When TmOI in P4/nmm is calculated with PBEsol+D3, the smallest principal static dielectric constant is 7.09.